Within HSE06, a Sc atom occupying a La lattice site in rhombohedral La2Y2Zr3O12 [R-3] (1 in every 4 substituted) is found to have a lattice constant a of 5.666 Å, a lattice constant c of 26.92 Å, a mean distance from the doped site to its 6 nearest neighbours of 2.167 Å and a change in volume per atom of -2.449 %. The (010) surface of P4N6O [Pnnm] (6.9 Å film) was studied in r²SCAN, where its surface energy equals 1.2 J/m2. Within r²SCAN, an orthorhombic TiV5(100) slab [Cmmm] (thickness t = 8.6 Å) is found to have a work function of 4.8 eV. A neutral In vacancy in famatinite-type InGa3P4 [I-42m] (32-atom cell) was studied in HSE06 (remark: doubtful: the moment doesn't fit the electron count, so bands are partly filled on this k-mesh), where its calculated widest gap near the Fermi level equals 1.295 eV, its calculated gap between filled and empty levels equals 0.000 eV, its net spin moment of the cell equals 0.750 μB and its largest spin moment on one atom equals 0.089 μB. A P atom occupying a C lattice site (next to 1 Nb and 3 Ta) in trigonal Ta2NbSiC4 [P3m1] (1 in every 16 substituted) was studied in r²SCAN, where its substitution energy equals 0.8 eV. Within r2SCAN+rVV10, a monoclinic Pb2FeBiO6(010) slab [C2/m] (thickness t = 8.5 Å) (remark: not the ground state) is found to have a largest spin moment on one atom of 3.984 μB. A (001)-oriented slab of Fe2Ir5Ni2 (thickness: approx. 11 Å, indexing: ordered cell, substitution: Mn for outermost Fe) was studied in PBEsol, where its net magnetic moment equals 0.6 μB/atom. Within PBEsol, Hf substituting for Mo in A15 Mo3Sn [Pm-3n] (1 in 24) is found to have a substitution energy of -0.7 eV. A Cd atom occupying a Ti lattice site in orthorhombic barium metatitanate [Amm2] (1 in every 8 substituted) was studied in MACE-MPA-0+D3(BJ) (machine-learned potential), where its substitution energy equals 8.4 eV. a tetragonal gallium monoarsenide(100) slab [P4_2/mnm] (thickness t = 10.4 Å) was studied in r2SCAN+D3(BJ), where its ionization energy equals 5.3 eV. When GaAs (F-43m) is measured, the ionisation energy is 5.4 eV (single crystal, (100) face, 298 K, photoemission yield spectroscopy). Pb substituting for Mg in Mg2Pd5Al [Pbam] (1 in 8) was studied in PET-OMAD-S (machine-learned potential), where its substitution energy equals 1.4 eV. Within r2SCAN+SOC, the (0001) surface of Ir [P63/mmc] (15.5 Å film) is found to have a density of states within about 0.2 eV of the Fermi level of 1.213 states/eV per atom. Within AM05, monoclinic ScIn3S6 [P2_1/m] is found to have a calculated widest gap near the Fermi level of 1.127 eV and a calculated gap between filled and empty levels of 1.127 eV. Within r²SCAN, a Hg atom occupying an In lattice site (next to 2 N) in orthorhombic In5NAs4 [Imm2] (1 in every 15 substituted) is found to have a density of states within about 0.4 eV of the Fermi level of 0.261 states/eV per atom. Within rev-vdW-DF2, a 2D form of trigonal SrPbZn2O2S2 [P3m1] (1 monolayer) is found to have a mean distance to the nearest neighbour of 2.266 Å, a height between the outermost atoms of 8.009 Å and a lattice constant a of 4.066 Å. Within PBEsol, cubic MgCr5Te8 [F-43m] is found to have a calculated band gap of 0.0 eV. orthorhombic HfZr2Rh3 [Immm] was studied in PET-OMAD-S (machine-learned potential), where its bulk modulus equals 169 GPa. A neutral Ni vacancy in MgHfNi4 [F-43m] (24-atom cell, from the pure elements) was studied in r²SCAN, where its formation energy equals 2.0 eV. Within PBEsol, HfTaGe [Pnma] is found to have a formation energy of -0.6 eV/atom. Within MACE-MPA-0 (machine-learned potential), tetragonal Ni6ZnGe [P4/mmm] is found to have a volume of 11 Å³/atom. A (001)-oriented slab of Ca2ScO3 (~10 Å thick ({110} of the parent cubic lattice), outermost Ca replaced by Sr) was studied in HSE12s, where its work function equals 3.2 eV. A Ta atom occupying a Zr lattice site in cubic ScZrRuFe [F-43m] (1 in every 8 substituted) was studied in r2SCAN+SOC (remark: doubtful), where its substitution energy equals -0.3 eV. tetragonal La2Cu2O5 [P4_2/m] was studied in HSE06, where its density of states within about 0.4 eV of the Fermi level equals 0.261 states/eV per atom. Within r2SCAN+D3(BJ), monoclinic HfZrS2Se2 [Pm] is found to have a lattice constant a of 8.808 Å, a lattice constant b of 3.710 Å, a lattice constant c of 8.813 Å, a density of 5.683 g/cm³, a mean distance to the nearest neighbour of 2.588 Å and a β of the conventional cell of 93.59 °.